La3AuO6 (space group P2/m, no. 10) by r²SCAN -> average volume per atom 15.5 A^3/atom
Fe2PdNi5 (space group Pbam) by GGA-PBEsol -> average volume per atom 11.2 A^3/atom